formula; symmetry; case; method; remark; result
rhombohedral ordered HgS0.5Se0.5; R3m; ordered R3m structure with 12% unlike-atom pairs; PET-OMat-S (machine-learned potential); -; relative energy taking the R3m atomic ordering with 25% unlike-species pairs as zero 0.089 meV atom⁻¹
C5H4N2O2; P21/m; -2% uniaxial strain along [010]; DD-RSH-CAM; -; calculated minimum direct band gap 6.557 eV
Mn3Si2Te6; P-31c; at 4.5 GPa; PBEsol; not the ground state; volume change -13.81 %
CaZrNb2O8; I-4m2; -; MACE-MPA-0 (machine-learned potential); -; volume 14.4 A^3/atom